Computed values

GaLiO₄Tl₄ [I-4]
functional: r²SCAN
density: 8.39 g/cm³
energy above competing phases: 112 meV/atom
cohesive energy: 3.58 eV/atom

ClZr [P-43m]
functional: r²SCAN+rVV10
density: 5.59 g/cm³
energy above competing phases: 752 meV/atom
cohesive energy: 4.48 eV/atom
states at Fermi level: 0.84 per eV per atom

B₄Ni₅Ta₆ [Imm2]
functional: GGA-PBE
density: 12.98 g/cm³
energy above competing phases: 55 meV/atom
cohesive energy: 7.06 eV/atom
states at Fermi level: 0.56 per eV per atom

Au₃Lu₃Sb₄ [I-43d]
functional: r²SCAN+rVV10
density: 11.51 g/cm³
energy above competing phases: -17 meV/atom
cohesive energy: 4.44 eV/atom

CuNaTe [C2/m]
functional: r²SCAN+rVV10
density: 5.36 g/cm³
cohesive energy: 3.16 eV/atom

Au₂In₂Sn [P6₃/mmc]
functional: r²SCAN
density: 10.55 g/cm³
energy above competing phases: 9 meV/atom
cohesive energy: 3.21 eV/atom
states at Fermi level: 0.35 per eV per atom

arsenopyrite-type AsFeSe
functional: r²SCAN
density: 7.13 g/cm³
cohesive energy: 3.58 eV/atom
states at Fermi level: 0.10 per eV per atom
measured: density = 7.24 g/cm³ (arsenopyrite type, 298 K, X-ray density)

MnMoO4 [I-4]
functional: r²SCAN+U+rVV10
density: 2.19 g/cm³
measured: MnMoO4 (monoclinic, C2/m): density = 4.05 g/cm³ (298 K)

Hg3(BO3)2 [R-3c]
functional: r²SCAN
density: 7.77 g/cm³
energy above competing phases: -21 meV/atom
cohesive energy: 4.22 eV/atom

Ba₂Hg₂I₂O₃ [P-1]
functional: LDA
density: 7.13 g/cm³

MnRhIr [P4/mmm]
functional: r²SCAN
density: 14.08 g/cm³
energy above competing phases: 29 meV/atom
cohesive energy: 5.56 eV/atom
states at Fermi level: 0.85 per eV per atom

Ba2InOsO6 [Fm-3m]
functional: r²SCAN
density: 8.03 g/cm³
energy above competing phases: -62 meV/atom
cohesive energy: 5.39 eV/atom